DFT results

PBEsol gives rhombohedral HfZnO$_3$ [R3c] a total (electronic + ionic) dielectric constant of 28.0. PBEsol gives monoclinic CuAg$_2$FrS$_2$ [C2/m] a total (electronic + ionic) dielectric constant of 7.3. PBEsol gives MgNa2SnTe4 [I-4] a total (electronic + ionic) dielectric constant of 10.1. r2SCAN predicts that orthorhombic zinc metasilicate [Ibam] (+1% axial strain in the [001] direction) has a total (electronic + ionic) dielectric constant of 5.4.